Compound & System & Method & Remark & log10 θ$_{eq}$ of the intact molecule at 400 °C, neglecting reactions \\
\hline
amorphous SiO2 with 4.1 OH per nm² & MoO2Cl2 adsorbed on a full inhibitor layer of (diethylamino)trimethylsilane (bound by SiMe3(NEt2) + H* → SiC3H9* + C4H11N; 2.8 per nm²), 1.45 nm² cell, gas at 10 Pa & transition-state theory on r2SCAN+rVV10 & not checked against measurements; one patch of a glass that a learned potential made; the slab has a lower form; with estimated vibrations & -9.9 \\